DFT results

Formula, Symmetry, Case, Functional, Remark, A_iso(¹⁷⁷Hf) [MHz], Axial hyperfine constant b of hafnium-177 with A∥ = a + 2b [MHz]
monoclinic HfO2, -, "cobalt interstitial defect, charge +3, spin 1, about Ci symmetry, nucleus: Hf with 7 O at 2.02 to 2.22 Å and 1 Co at 2.59 Å, 2.59 Å from the atom with the most spin, mean of 2 alike", DD-PBE0 on HSE06 geometries, hardly checked against measurements for such a metal; the isotropic part lacks core polarization, -1.58, 0.31
ordered Hf0.5Zr0.5O2, Pc, "carbon substitutional on oxygen, polar orthorhombic phase, Hf and Zr in alternate (001) planes, charge +1, spin 1/2, on the O site with 2 Hf and 2 Zr at a mean 2.19 Å, about C1 symmetry, nucleus: Hf with 6 O at 2.06 to 2.25 Å and 1 C at 2.36 Å, 2.36 Å from the atom with the most spin", DFT-HSE06, this charge is never the stable one; the isotropic part lacks core polarization, 76.3, 7.64
hafnon (HfSiO4), -, "missing hafnium atom, charge -3, spin 1/2, about Cs symmetry, nucleus: Hf with 8 O at 2.08 to 2.30 Å, 4.23 Å from the atom with the most spin", r2SCAN on HSE06 geometries, this charge is never the stable one; the isotropic part lacks core polarization, -1.35, 0.15